Formula	Space group	Method	Formation energy [eV per atom]
orthorhombic FrCs3I4	Cmmm	DFT (PBEsol)	-1.7